{"compound": "TiW4Cr", "space_group": "C2/m", "method": "r2SCAN", "absolute value of the nuclear quadrupole coupling constant of chromium [MHz]": 0.905, "highest nuclear quadrupole resonance frequency of chromium [MHz]": 0.496}
{"compound": "Sr₂MgSbAs", "space_group": "Cmc2₁, #36", "method": "r2SCAN+rVV10", "absolute value of the nuclear quadrupole coupling constant of antimony [MHz]": 159, "highest nuclear quadrupole resonance frequency of antimony [MHz]": 44.0, "EFG tensor eigenvalue Vzz for As [×10²¹ V/m²]": -6.25, "asymmetry parameter of the electric field gradient at As": 0.42, "absolute value of the nuclear quadrupole coupling constant of arsenic [MHz]": 47.0, "highest nuclear quadrupole resonance frequency of arsenic [MHz]": 24.2}
{"compound": "Ag₃CuCl₄", "space_group": "I4̄2m, #121", "method": "r2SCAN+rVV10", "absolute value of the nuclear quadrupole coupling constant of chlorine [MHz]": 14.4, "highest nuclear quadrupole resonance frequency of chlorine [MHz]": 7.36}
{"compound": "Y₃WAl₃Ge₂", "space_group": "P6̄2m, #189", "method": "r2SCAN", "absolute value of the nuclear quadrupole coupling constant of aluminum [MHz]": 11.6, "highest nuclear quadrupole resonance frequency of aluminum [MHz]": 3.33, "EFG tensor eigenvalue Vzz for Ge [×10²¹ V/m²]": -7.71, "asymmetry parameter of the electric field gradient at Ge": 0.01, "absolute value of the nuclear quadrupole coupling constant of germanium [MHz]": 36.6, "highest nuclear quadrupole resonance frequency of germanium [MHz]": 6.09}
{"compound": "C₁₀H₁₆CuIN₄S₂", "space_group": "C2/c, #15", "method": "r2SCAN+rVV10", "absolute value of the nuclear quadrupole coupling constant of sulfur [MHz]": 37.3, "highest nuclear quadrupole resonance frequency of sulfur [MHz]": 19.5, "EFG tensor eigenvalue Vzz for I [×10²¹ V/m²]": 22.5, "asymmetry parameter of the electric field gradient at I": 0.35, "absolute value of the nuclear quadrupole coupling constant of iodine [MHz]": 374, "highest nuclear quadrupole resonance frequency of iodine [MHz]": 110}
{"compound": "K₂LiPuCl₆", "space_group": "P2₁/c, #14", "method": "r2SCAN+U", "absolute value of the nuclear quadrupole coupling constant of lithium [MHz]": 0.028, "highest nuclear quadrupole resonance frequency of lithium [MHz]": 0.014}
{"compound": "KTmS₂", "space_group": "R3̄m, #166", "method": "r2SCAN", "absolute value of the nuclear quadrupole coupling constant of sulfur [MHz]": 0.263, "highest nuclear quadrupole resonance frequency of sulfur [MHz]": 0.131}
{"compound": "MnRh₄Ge₂", "space_group": "R3̄m, #166", "method": "r2SCAN", "absolute value of the nuclear quadrupole coupling constant of germanium [MHz]": 4.58, "highest nuclear quadrupole resonance frequency of germanium [MHz]": 0.764}
{"compound": "C₈H₄IO₃Re", "space_group": "P2₁2₁2₁, #19", "method": "r2SCAN+rVV10", "absolute value of the nuclear quadrupole coupling constant of iodine [MHz]": 2093, "highest nuclear quadrupole resonance frequency of iodine [MHz]": 628}
{"compound": "CaTaNbIr₂", "space_group": "I4̄m2, #119", "method": "r2SCAN", "absolute value of the nuclear quadrupole coupling constant of tantalum [MHz]": 1989, "highest nuclear quadrupole resonance frequency of tantalum [MHz]": 426, "EFG tensor eigenvalue Vzz for Nb [×10²¹ V/m²]": 10.1, "asymmetry parameter of the electric field gradient at Nb": 0.00, "absolute value of the nuclear quadrupole coupling constant of niobium [MHz]": 77.9, "highest nuclear quadrupole resonance frequency of niobium [MHz]": 13.0}
{"compound": "Pt8ZnB2", "space_group": "C2/m", "method": "r2SCAN", "absolute value of the nuclear quadrupole coupling constant of boron [MHz]": 0.583, "highest nuclear quadrupole resonance frequency of boron [MHz]": 0.315}
{"compound": "Y₈GeAs₃Se₄", "space_group": "R3̄m, #166", "method": "r2SCAN", "absolute value of the nuclear quadrupole coupling constant of arsenic [MHz]": 10.1, "highest nuclear quadrupole resonance frequency of arsenic [MHz]": 5.31}
{"compound": "Zn2OSe", "space_group": "I-42d", "method": "r2SCAN", "absolute value of the nuclear quadrupole coupling constant of oxygen [MHz]": 1.65, "highest nuclear quadrupole resonance frequency of oxygen [MHz]": 0.494, "EFG tensor eigenvalue Vzz for Se [×10²¹ V/m²]": -7.03, "asymmetry parameter of the electric field gradient at Se": 0.00}
{"compound": "CsAu2SbSe4", "space_group": "I222", "method": "r2SCAN+rVV10", "absolute value of the nuclear quadrupole coupling constant of antimony [MHz]": 30.1, "highest nuclear quadrupole resonance frequency of antimony [MHz]": 8.86, "EFG tensor eigenvalue Vzz for Se [×10²¹ V/m²]": 39.6, "asymmetry parameter of the electric field gradient at Se": 0.95}
{"compound": "MgPt₅Ge", "space_group": "P4/mmm, #123", "method": "r2SCAN", "absolute value of the nuclear quadrupole coupling constant of germanium [MHz]": 6.13, "highest nuclear quadrupole resonance frequency of germanium [MHz]": 1.02}
{"compound": "La₂Pd₂Pt₅Sb", "space_group": "P4/mbm, #127", "method": "r2SCAN", "absolute value of the nuclear quadrupole coupling constant of palladium [MHz]": 225, "highest nuclear quadrupole resonance frequency of palladium [MHz]": 65.0, "EFG tensor eigenvalue Vzz for Sb [×10²¹ V/m²]": 13.6, "asymmetry parameter of the electric field gradient at Sb": 0.00, "absolute value of the nuclear quadrupole coupling constant of antimony [MHz]": 179, "highest nuclear quadrupole resonance frequency of antimony [MHz]": 53.6}
{"compound": "La2Sc2Sn2O", "space_group": "I4/mmm", "method": "r2SCAN", "absolute value of the nuclear quadrupole coupling constant of scandium [MHz]": 7.75, "highest nuclear quadrupole resonance frequency of scandium [MHz]": 1.63, "EFG tensor eigenvalue Vzz for Sn [×10²¹ V/m²]": 0.78, "asymmetry parameter of the electric field gradient at Sn": 0.00, "EFG tensor eigenvalue Vzz for O [×10²¹ V/m²]": 0.84, "asymmetry parameter of the electric field gradient at O": 0.00}
{"compound": "BiSAt", "space_group": "P2₁/m, #11", "method": "r2SCAN+rVV10", "absolute value of the nuclear quadrupole coupling constant of sulfur [MHz]": 5.82, "highest nuclear quadrupole resonance frequency of sulfur [MHz]": 2.98, "EFG tensor eigenvalue Vzz for At [×10²¹ V/m²]": 29.4, "asymmetry parameter of the electric field gradient at At": 0.22}
{"compound": "Ca₃Ni₄Al₄", "space_group": "I4̄3m, #217", "method": "r2SCAN", "absolute value of the nuclear quadrupole coupling constant of nickel [MHz]": 0.435, "highest nuclear quadrupole resonance frequency of nickel [MHz]": 0.218, "EFG tensor eigenvalue Vzz for Al [×10²¹ V/m²]": -3.32, "asymmetry parameter of the electric field gradient at Al": 0.00, "absolute value of the nuclear quadrupole coupling constant of aluminum [MHz]": 11.8, "highest nuclear quadrupole resonance frequency of aluminum [MHz]": 3.53}
{"compound": "CsNaAu2", "space_group": "Pnma", "method": "r2SCAN", "absolute value of the nuclear quadrupole coupling constant of sodium [MHz]": 1.21, "highest nuclear quadrupole resonance frequency of sodium [MHz]": 0.631}
{"compound": "GdNi₄As₂", "space_group": "P4₂/mnm, #136", "method": "r2SCAN", "absolute value of the nuclear quadrupole coupling constant of nickel [MHz]": 7.07, "highest nuclear quadrupole resonance frequency of nickel [MHz]": 3.54, "EFG tensor eigenvalue Vzz for As [×10²¹ V/m²]": 7.41, "asymmetry parameter of the electric field gradient at As": 0.82, "absolute value of the nuclear quadrupole coupling constant of arsenic [MHz]": 55.7, "highest nuclear quadrupole resonance frequency of arsenic [MHz]": 30.8}
{"compound": "SrIn₂Sn₆", "space_group": "Cmmm, #65", "method": "r2SCAN", "absolute value of the nuclear quadrupole coupling constant of indium [MHz]": 36.7, "highest nuclear quadrupole resonance frequency of indium [MHz]": 6.07}
{"compound": "Zn₂GeS₄", "space_group": "I4̄2m, #121", "method": "r2SCAN", "absolute value of the nuclear quadrupole coupling constant of germanium [MHz]": 0.805, "highest nuclear quadrupole resonance frequency of germanium [MHz]": 0.134, "EFG tensor eigenvalue Vzz for S [×10²¹ V/m²]": 12.7, "asymmetry parameter of the electric field gradient at S": 0.79, "absolute value of the nuclear quadrupole coupling constant of sulfur [MHz]": 21.3, "highest nuclear quadrupole resonance frequency of sulfur [MHz]": 11.7}
{"compound": "NiRuSb₄", "space_group": "P2/m, #10", "method": "r2SCAN", "absolute value of the nuclear quadrupole coupling constant of ruthenium [MHz]": 126, "highest nuclear quadrupole resonance frequency of ruthenium [MHz]": 35.6}